- ordered GeSe0.5Te0.5, 2D form: r²SCAN+rVV10 VBM depth below vacuum 4.33 eV
- YAP (YAlO3): PBEsol density ρ 5.373 g/cm³, mean nearest-neighbor separation 1.970 Å, unit cell dimension a 5.329 Å, b-axis lattice constant 7.364 Å, unit-cell parameter c 5.163 Å, smallest separation between any aluminum atom and another atom 1.899 Å; vs expt.: density 5.35 g/cm³ (orthorhombic, single crystal, undoped), a = 3.68 Å (perovskite, pseudocubic one-formula cell, on the paper's own axes)
- ordered Mg0.2Zn0.8O (space group Cm), +2% isotropic strain within the (100) plane: PBE unit cell dimension a 10.85 Å, b-axis lattice constant 3.342 Å, unit-cell parameter c 8.161 Å, density ρ 4.831 g/cm³, mean nearest-neighbor separation 2.008 Å, smallest first-neighbour distance of oxygen 1.994 Å
- In3AlP2Bi2 (space group R3m): PBEsol density ρ 5.940 g/cm³, mean nearest-neighbor separation 2.644 Å, unit cell dimension a 4.334 Å, unit-cell parameter c 43.89 Å, mean Bi-site bond distance (CN = 4) 2.814 Å
- MgZn2O3 (space group P3m1), +0.75% isotropic strain within the (0001) plane: rigid-ion Morse (force field) mean atomic volume 11.9 Å³ per atom
- α-cristobalite-like CO2, -2.4% isotropic strain within the (001) plane: r2SCAN hole eff. mass (directional harmonic avg.) 1.400 m0, strain energy per atom 11.39 meV atom⁻¹, average of the two in-plane principal stresses (tension taken as positive) -9.293 GPa
- ordered In0.75Ga0.25Te (space group I422), at p = 1.5 GPa: MACE-MPA-0 (machine-learned potential) mean atomic volume 30.6 Å³ per atom
- Mg2PbP2 (space group P-4m2): PET-MAD-S 1.6 (machine-learned potential) (remark: without LO-TO splitting) highest phonon wavenumber at q = 0 (without LO–TO splitting) 264 cm^-1